Crystal, Case, Method, Remark, "Summed infrared intensity of their stretches (before the step, field normal to the surface) [km/mol]"
(101) surface of α-cristobalite SiO2 with 4.9 Q³ silanols/nm², "those unreacted O-H bonds that were held in place (4 per cell) around the step Zn-O-H* + Hf(NMe2)4 → Zn-O-Hf(NMe2)3* + HNMe2 (earlier: ZnMe2 binds at O-H and loses Me as CH4, then H2O replaces the grafted group's Me with OH, releasing CH4), 1.6 nm² cell", finite-field PBEsol, not checked against measurements; each bond is taken as a local mode, 26